isolated slab with 6 metal-atom layers built from bulk ferroelectric Pca21 Hf0.5Zr0.5O2 in the (100) orientation, polar along c, Hf and Zr ordered in alternate layers, after adsorption of 1 HF on each face of the 26 Å² cell by r2SCAN+rVV10 (remark: not checked against measurements; sensitive to the arrangement of H; the k-mesh can miss a band edge) => electron affinity (from the bulk band edge, polarization's positive face) 3.42 eV, electron affinity (from the bulk band edge, polarization's negative face) 3.64 eV